- Al3 Ru4 Ti1 (I4/mmm): DFT-HSE06 lowest optical-branch frequency at the BZ center (negative for an imaginary mode) 156.0 cm-1
- Cs2 H6 In1 Na1 (Fm$\bar{3}$m), 4.5 GPa: r²SCAN+D3(BJ)-ATM lowest optical-branch frequency at the BZ center (negative for an imaginary mode) 92.66 cm-1, relative permittivity ε$_r$ (electronic contribution, averaged over directions) 3.899, n$_∞$ (orientational average) 1.975, n$_e$ − n$_o$ 0.000